Computed values

According to ωB97X-D3(BJ), the transition state for the gas-phase protolysis reaction PtCl₂(CO)₂ + HBr → PtBrCl(CO)₂ + HCl (singlet path) has a length of the breaking Pt–Cl bond of 2.53 angstrom, a Mayer bond order of the scissile platinum–chlorine bond of 0.46, a length of the breaking H–Br bond of 1.73 angstrom, a Mayer bond order of the scissile hydrogen–bromine bond of 0.43, a r_Pt–Br (forming bond) of 2.76 angstrom and a Mayer bond index for the forming Pt-Br bond of 0.38.